First-principles data

formula  space group  case  theory  remark  result
ordered Hf0.5Zr0.5O2  Pc  substitutional scandium on the hafnium site adjacent to substitutional magnesium on the hafnium site, atomically ordered alloy  DFT-HSE06  -  ε(3-/-) − Ev 1.66 eV; Ec − ε(3-/-) 3.92 eV
Be1 Cd1 Ge2 P4  I-4  substitutional oxygen on the phosphorus site  r²SCAN with HSE06 band edges  -  zero-phonon line (ZPL) for electron capture at q = 0 1.06 eV; Franck–Condon shift for electron capture at charge 0 0.51 eV; mean phonon energy of the q → q − 1 electron-capture transition with q = 0 27 meV; lower bound on the Huang–Rhys factor S for electron capture in charge state 0 18.9; classical energy barrier to non-radiative electron capture by the defect in charge state 0 0.15 eV; peak emission energy Eem for electron capture at charge 0 (if radiative) 0.55 eV
Mg3HgTe4  P-43m  N on Te's site  DFT-HSE06  -  ε(+/3+) − Ev 0.21 eV; Ec − ε(+/3+) 1.77 eV; ε(0/+) − Ev 0.50 eV; Ec − ε(0/+) 1.49 eV; ε(-/0) − Ev 0.52 eV; Ec − ε(-/0) 1.46 eV
ordered Sc0.5Al0.5N  Pmc2_1  substitutional magnesium on the scandium site  r²SCAN with HSE06 band edges  further charges may be stable  ε(-/0) − Ev 0.60 eV; Ec − ε(-/0) 3.62 eV
copper zinc tin sulfide (Cu2ZnSnS4)  Pmn2_1  substitutional antimony on the tin site  r²SCAN with HSE06 band edges  -  N_unpaired (q = +1) 0.00; N_unpaired (q = 0) 1; N_unpaired (q = -1) 0.00
Bi1 Ga1 O6 Te1  P312  substitutional chromium on the gallium site  r²SCAN with HSE06 band edges  further charges may be stable  ε(+/2+) − Ev 0.28 eV; Ec − ε(+/2+) 3.30 eV; ε(0/+) − Ev 0.97 eV; Ec − ε(0/+) 2.61 eV; ε(2-/0) − Ev 3.04 eV; Ec − ε(2-/0) 0.54 eV
La3 O6 Y1  Ia-3  oxygen vacancy  r²SCAN with HSE06 band edges  further charges may be stable  zero-phonon line (ZPL) for hole capture at q = +1 2.84 eV; relaxation energy for hole capture in charge state +1 0.67 eV; average phonon energy ⟨ħω⟩ for hole trapping at a defect of charge +1 51 meV; lower bound on the Huang–Rhys factor S for hole capture in charge state +1 13.2; classical activation energy for non-radiative capture of a hole by the defect with charge +1 1.74 eV; PL peak position for radiative hole capture by the +1 charge state 2.16 eV
Sr2B5O9(OH)·H2O  P1  substitutional beryllium on the boron site, 1a site at x = 0.35, y = 0.16, z = 0.42, growth conditions giving the lowest defect formation energy  r²SCAN with HSE06 band edges  further charges may be stable  formation energy at the VBM for charge state 0 2.19 eV; formation energy at the VBM for charge state -1 3.60 eV
Br4 Li1 Pa1  C2/m  -  r²SCAN+rVV10  -  exfoliation energy 11.7 meV/Å²; energy of exfoliation 53 meV per atom; exfoliation energy from a more stable stacking 11.9 meV/Å²
Al4 Cu1 Ga1 Se8  P-42m  (103) surface plane, terminated by 2 Se over 2 Al  DFT-r2SCAN  -  filled surface-state position with respect to the VB maximum 0.33 eV; unoccupied surface-state position below the conduction band edge 0.20 eV; direction-averaged surface stress (tensile positive) 0.4 N/m
SnO0.152Se1.848  P-3m1  random substitutional alloy  DFT-HSE06  -  computed band-gap energy 1.40 eV
Ba4 Sb4 Ti1  P4_2/nmc  substitutional chromium on the titanium site, in the growth limit that most favours this defect  r²SCAN+rVV10 with HSE06 band edges  further charges may be stable  defect formation energy at mid-gap 0.96 eV
Cu1 F1 Sr1 Te1  P4/nmm  tellurium vacancy  DFT-HSE06  further charges may be stable  ε(0/2+) − Ev 0.40 eV; Ec − ε(0/2+) 2.14 eV; ε(-/0) − Ev 1.86 eV; Ec − ε(-/0) 0.68 eV; ε(2-/-) − Ev 2.05 eV; Ec − ε(2-/-) 0.50 eV
H2 I1 Rb1 Se1  Pmma  -  DFT-HSE06  -  computed 1L band gap 4.49 eV
SrCu2GeSe4  Ama2  Tb on Sr's site  DFT-HSE06  further charges may be stable; 4f levels left out  ε(-/+) − Ev 1.57 eV; Ec − ε(-/+) 0.13 eV
Cl1 I1 Nb1 Se2  P-1  -  r²SCAN+rVV10  -  cell volume per atom 26.8 Å^3/atom